r2SCAN+rVV10 run on AlCuF7Sn in No. 1 finished: density = 4.70 g/cm³, energy above competing phases = 74 meV/atom, cohesive energy = 4.59 eV/atom
HSE06+D3 run on Ba4MoO12RuScZn in No. 59 finished: formation energy = -2.6 eV per atom
r2SCAN+U run on Mo3O5 in No. 12 finished: largest atomic moment = 1.66 μB, magnetisation = 0.00 T, lead of parallel spins over the best other order = -191 meV per magnetic atom
PBEsol+DMFT at 600 K with J = 0.9 eV and a fixed double counting, paramagnetic run on MnMo6Ti in No. 166, j: 0.9, double counting: fixed, kelvin: 600 finished: paramagnet's gap by DMFT = 0.0 eV, mass enhancement by DMFT = 2.00, electronic heat capacity coefficient γ by DMFT, per formula unit = 28.7 mJ/(mol K²), paramagnet's largest lasting local moment along one axis by DMFT = 1.80 μB, largest instantaneous local moment along one axis by DMFT = 2.73 μB
r2SCAN run on F6Hg2OSi(1 0 0) slab in No. 227 finished: surface energy = 0.5 J/m²
r2SCAN linear response run on CrOsO4 in P2/c, transition: Néel finished: mean-field Néel temperature by linear response = 567 K, Curie-Weiss temperature by linear response = -630 K, magnon bandwidth by linear response = 156 meV, magnon speed by linear response = 30.6 km/s
r2SCAN run on Ga7Ge2 in Pmna finished: calculated band gap = 0.0 eV
r2SCAN+rVV10 run on Mo2S7 in No. 143 finished: mass that the first step takes up as O2 = 30.7 %
r2SCAN+DMFT at 600 K with a fixed double counting, paramagnetic run on L21 AlCo2Hf, double counting: fixed, bands: r2scan, kelvin: 600 finished: paramagnet's gap by DMFT = 0.0 eV, paramagnet's largest lasting local moment along one axis by DMFT = 0.35 μB
r2SCAN run on Lu2O4Zn in No. 62 finished: calculated least direct gap = 3.56 eV
r2SCAN+DMFT at 600 K with a fixed double counting, paramagnetic run on AsCCr3 in No. 63, double counting: fixed, bands: r2scan, kelvin: 600 finished: paramagnet's gap by DMFT = 0.0 eV
r2SCAN run on AlCu3Ga4N4V12 in No. 146 finished: volume = 11 Å³ per atom
r2SCAN run on post-aragonite BaCO3 finished: net magnetic moment = 0.0 μB per atom
r2SCAN run on AgF7Sr2 in No. 5 finished: volume = 17 Å³ per atom
r2SCAN run on OSrTi in No. 13 finished: states at Fermi level = 0.31 per eV per atom
r2SCAN+D4 run on Hg2Ti in No. 191 finished: formation energy = 0.0 eV per atom
r2SCAN+U+rVV10 run on BiNi2O6Ti in No. 12 finished: volume = 13 Å³ per atom
r2SCAN run on SnY in No. 63 finished: shear modulus = 37 GPa, Young's modulus = 95 GPa
r2SCAN run on N4TiW3 in No. 221 finished: formation energy = -0.3 eV per atom
r2SCAN, with a whole hole run on B2Be3Si in No. 144, element: B, hole: whole finished: first inflection of the B K edge with a whole hole = 189.9 eV, first peak of the B K edge with a whole hole = 195.9 eV, cross-section at the first peak of the B K edge with a whole hole = 2.979 Mb, tallest peak of the B K edge with a whole hole = 195.9 eV
r2SCAN+rVV10 run on TiSnWO7 in P21/c finished: density = 6.69 g/cm³, energy above competing phases = 20 meV/atom, cohesive energy = 6.19 eV/atom
r2SCAN run on Ga2S5V2 in No. 164 finished: density = 3.77 g/cm³, energy above competing phases = 29 meV/atom, cohesive energy = 4.34 eV/atom
r2SCAN run on GaSnV2 in No. 65 finished: formation energy = -0.1 eV per atom
r2SCAN run on Fe6Pd in No. 47 finished: density = 8.47 g/cm³, energy above competing phases = 1 meV/atom, cohesive energy = 4.62 eV/atom, states at Fermi level = 0.43 per eV per atom